DFT results

Crystal & System & Method & Mean distance from Si to 3 N neighbours (for the defect's Si) [Å] & Net spin moment [μB] \\
\hline
AlN & (Y$_\text{Al}$–Si$_\text{Al}$) defect complex, charge 0, C1 symmetry & r2SCAN & 1.798 & 1 \\